| compound | space group | system | method | remark | activation energy for Zr-vacancy-mediated diffusion at equilibrium under Zr-rich conditions, referenced to the most stable site [eV] | B-rich equilibrium activation enthalpy of diffusion via V_Zr, with its most stable site as the zero of energy [eV] |
|---|---|---|---|---|---|---|
| zirconium boride (ZrB2) | P6/mmm, no. 191 | silicon impurity atoms dissolved, chemical potentials bounded by the elemental phases or spontaneous vacancy formation, competing compounds not considered | RPBE on r²SCAN geometries | the same calculation in r2SCAN missed its lab check; may not be converged with the cell's size; this route is in doubt | 13.52 | 6.05 |